DFT results

CaZn3Ge2 (calcium zinc germanide) (space group C2/m), (110) facet, 7.8 Å thick layer by DFT-LDA => density of states within about 0.2 eV of the Fermi level 0.229 states/eV per atom